[r2SCAN meta-GGA] Al6Ni2Rh3Pt in #107: bulk modulus B0 = 199 GPa
[MACE-MPA-0 (machine-learned potential)] Fe6Ga2B in P31m, neutral Fe vacancy (9-fold site), 27-atom cell, from the pure elements: E_f = 0.91 eV
[r²SCAN+D3(BJ)-ATM] SnZrS3Se in #8, neutral V_Se center, 36 atoms per supercell, pure elements as reference (remark: doubtful: it includes the strain energy of another functional's geometry): E_f = 1.41 eV
[DFT (PBEsol)] VGe2O6 in C2/c, (001) surface, 10.4 Å film: electron work function = 6.92 eV